First-principles data

Compound; Space group; Functional; Remark; Enthalpy of mixing ΔH_mix from the P4/mmm end members Ta3In and Nb3In [meV per atom]
ordered Ta1.5Nb1.5In; I4mm, tetragonal; vdW-DF-cx; doubtful: it includes the strain energy of another functional's geometry; -9.688